compound  functional  remark  n-type barrier height [eV]  p-type barrier height [eV]  experimental value
Nb on top of GaAs(100)  r2SCAN with HSE06 band edges  this method failed a lab check: a barrier's change between two contacts on one III–V crystal; this method failed a lab check: a barrier's change between two nitrides or other such compounds on Si or Ge  0.63  0.60  Nb on GaAs: Schottky barrier for electrons 0.77 eV (film, 1e+16 carriers per cm³, MOCVD-grown GaAs, metal deposited in UHV, I-V)